Calculated properties

We ran RPBE on a single Ni adatom at a close-packed step of V(110) (remark: the same calculation in r2SCAN+rVV10 missed its lab check on barriers; the adatom is metastable, as it's lower once it enters or rearranges the surface) and found that its diffusion barrier for hops on the terrace above the step is 0.316 eV, its ledge diffusion barrier, hopping at the foot of the step is 0.326 eV, its barrier for adatom descent by rolling over the step edge, from the upper-edge site is 1.109 eV, its additional step-edge barrier for hopping down, taken as descent saddle energy minus terrace saddle energy is 0.940 eV, its Eex for descent of the step (from the upper edge) is 0.406 eV and its Ehrlich–Schwoebel barrier for exchange (step-descent saddle energy minus terrace saddle energy) is 0.237 eV.